DFT results

HfZrO4 (hafnium zirconate) [Pc, no. 7], titanium at the hafnium position complexed with lanthanum at the hafnium position (Ti_Hf–La_Hf), polar orthorhombic, layer-by-layer Hf/Zr ordering on (001), defect charge -1; r²SCAN (remark: such values missed their lab check); initial-state O 1s binding-energy shift from the perfect crystal (one atom 4.2 Å from the defect's centre): -0.25 eV; initial-state O 1s binding-energy shift from the perfect crystal (one atom 4.3 Å from the defect's centre): -0.37 eV
monoclinic zirconium(IV) oxide [P21/c, no. 14], calcium at the zirconium position complexed with aluminum at the zirconium position (Ca_Zr–Al_Zr), q = -3; r²SCAN (remark: such values missed their lab check); initial-state O 1s binding-energy shift from the perfect crystal (one atom 3.1 Å from the defect's centre, the highest in value of 3 sorts there): -0.66 eV; initial-state O 1s binding-energy shift from the perfect crystal (one atom 3.2 Å from the defect's centre): -0.92 eV; initial-state O 1s binding-energy shift from the perfect crystal (one atom 3.4 Å from the defect's centre): -1.29 eV; initial-state O 1s binding-energy shift from the perfect crystal (one atom 3.5 Å from the defect's centre): -0.71 eV; initial-state O 1s binding-energy shift from the perfect crystal (one atom 3.9 Å from the defect's centre): -0.50 eV; initial-state O 1s binding-energy shift from the perfect crystal (one atom 4.0 Å from the defect's centre): -0.81 eV
monoclinic hafnium(IV) oxide [P21/c, no. 14], interstitial fluorine atom complexed with niobium at the hafnium position (F_i–Nb_Hf), q = 0; r²SCAN (remark: such values missed their lab check); initial-state O 1s binding-energy shift from the perfect crystal (one atom 1.1 Å from the defect's centre): 0.52 eV; initial-state O 1s binding-energy shift from the perfect crystal (one atom 2.0 Å from the defect's centre): 0.07 eV; initial-state O 1s binding-energy shift from the perfect crystal (one atom 2.2 Å from the defect's centre): 0.34 eV; initial-state O 1s binding-energy shift from the perfect crystal (one atom 2.6 Å from the defect's centre, the lower in value of 2 sorts there): -0.39 eV; initial-state O 1s binding-energy shift from the perfect crystal (one atom 2.6 Å from the defect's centre, the higher in value of 2 sorts there): 0.35 eV; initial-state O 1s binding-energy shift from the perfect crystal (one atom 3.1 Å from the defect's centre): -0.09 eV
C-type scandium sesquioxide, fluorine at the oxygen position complexed with fluorine at the oxygen position (F_O–F_O), q = -2; r²SCAN (remark: such values missed their lab check); initial-state O 1s binding-energy shift from the perfect crystal (one atom 4.2 Å from the defect's centre): -0.46 eV
rhombohedral perovskite lanthanum aluminium oxide, vacant oxygen site complexed with calcium at the lanthanum position (Va_O–Ca_La), q = +1; r²SCAN (remark: such values missed their lab check); initial-state O 1s binding-energy shift from the perfect crystal (one atom 4.0 Å from the defect's centre): 0.04 eV; initial-state O 1s binding-energy shift from the perfect crystal (mean over 2 atoms 4.2 Å from the defect's centre): 0.41 eV
α-Al2O3 [R-3c], C on Al's site next to Hf on Al's site, charge +2; r²SCAN (remark: such values missed their lab check); initial-state O 1s binding-energy shift from the perfect crystal (mean over 3 atoms 1.8 Å from the defect's centre): 0.16 eV; initial-state O 1s binding-energy shift from the perfect crystal (mean over 3 atoms 2.1 Å from the defect's centre): 3.25 eV; initial-state O 1s binding-energy shift from the perfect crystal (mean over 3 atoms 3.3 Å from the defect's centre): 0.59 eV; initial-state O 1s binding-energy shift from the perfect crystal (mean over 3 atoms 4.2 Å from the defect's centre): 0.80 eV; initial-state O 1s binding-energy shift from the perfect crystal (mean over 2 atoms 4.3 Å from the defect's centre): 0.95 eV
β-gallium sesquioxide [C2/m, no. 12], vacant oxygen site complexed with beryllium at the gallium position (Va_O–Be_Ga), q = -1, sites: O (3 Ga at 1.84–1.94 Å) and Ga (6 O at 1.94–2.07 Å); r²SCAN (remark: such values missed their lab check); initial-state O 1s binding-energy shift from the perfect crystal (mean over 2 atoms 1.9 Å from the defect's centre): -0.30 eV; initial-state O 1s binding-energy shift from the perfect crystal (mean over 2 atoms 2.5 Å from the defect's centre): -0.99 eV; initial-state O 1s binding-energy shift from the perfect crystal (one atom 2.7 Å from the defect's centre): -0.40 eV; initial-state O 1s binding-energy shift from the perfect crystal (mean over 2 atoms 3.1 Å from the defect's centre): -0.39 eV; initial-state O 1s binding-energy shift from the perfect crystal (one atom 3.3 Å from the defect's centre): -0.24 eV; initial-state O 1s binding-energy shift from the perfect crystal (mean over 2 atoms 3.7 Å from the defect's centre): -0.59 eV